Computed values

ZnFeP2O7 in P-1, #2; r²SCAN+U; conduction-band density-of-states effective mass: 0.71 mₑ; Nc at room temperature: 1.5e+19 cm^-3; ΔE to next CB (same spin): 0.16 eV; valence band DOS mass: 31 mₑ; effective DOS Nv (T = 300 K): 4.3e+21 cm^-3; separation of the two highest valence bands in the VBM spin channel: 0.01 eV
Cu6Sn5 in C2/c; r2SCAN; elastic constant C44: 37.2 GPa; elastic constant C55: 44.8 GPa; elastic constant C66: 41.4 GPa; elastic constant C15: -8.4 GPa; elastic constant C25: 6.0 GPa; elastic constant C35: 2.1 GPa
AgRhGeS4 in Imma, #74; r2SCAN; energy separation ΔE to the next valence band: 0.02 eV
TaNi14Cu in P4/mmm; r2SCAN; saturation magnetisation μ_0M_s: 0.49 T; spin polarization P at the Fermi energy: -68 %
Pb3O(BO3)F in Pbcm, #57; HSE06; calculated smallest valence-to-conduction band separation at the same k-point: 3.15 eV; calculated fundamental gap including spin–orbit effects: 3.03 eV; calculated smallest same-k valence-to-conduction gap with SOC: 3.03 eV
Tl3La2AcSe6 in C2/m, #12; r²SCAN+rVV10; Tl 6s PDOS per atom integrated over occupied states: 1.9; centre of gravity of the occupied Tl 6s states with respect to the top of the valence band: -4.46 eV; Tl 6p PDOS per atom integrated over occupied states: 0.9; La 5d PDOS per atom integrated over occupied states: 1.7; La 4f PDOS per atom integrated over occupied states: 0.2; centre of gravity of the occupied La 4f states with respect to the top of the valence band: -1.48 eV
CaGa2O4 in Pna21; HSE06; calculated energy band gap: 4.87 eV
Sr3Pd4Al4 in Immm, #71; r2SCAN; ε2^inter(3 eV): 8.3; ε2^inter(5 eV): 4.1